First-principles data

With HSE12, we obtain for alpha-PbO2 [Pbcn] (-1.6% uniaxial strain along [100]) a calculated bandgap energy of 0.5 eV. In the lab, unstrained PbO2 (β, P42/mnm) shows an optical gap of 1.7 eV.

Calculations on Rh [R-3m] with PBEsol+SOC yield a calculated bandgap energy of 0.0 eV. As measured, Rh (Fm-3m) has a band gap of 0 eV (a metal, no gap).

With r2SCAN0, we obtain for In2MoO6 [I-42m] a calculated bandgap energy of 4.6 eV.

With HSE06, we obtain for Ir7Mn2 [P-31m] (remark: not the ground state) a calculated bandgap energy of 0.0 eV.

Calculations on CuH2OCl [Pmma] with HSE06 (remark: doubtful: it relaxed to a cell whose proportions differ from the given one's by over 8%) yield a calculated bandgap energy of 2.6 eV.

Calculations on CsAlAsH [P3m1] (+0.8% biaxial strain in the (0001) plane) with PBEsol yield a calculated bandgap energy of 1.7 eV.

With r2SCAN+D4, we obtain for Bi2S3 [P21/m] (on the lattice of Bi2Se3) a calculated bandgap energy of 1.4 eV. In experiments on unstrained Bi2S3 (Pnma), the band gap is 1.3 eV (298 K).

With LDA, we obtain for ScNi2Sb [Fm-3m] a calculated bandgap energy of 0.0 eV.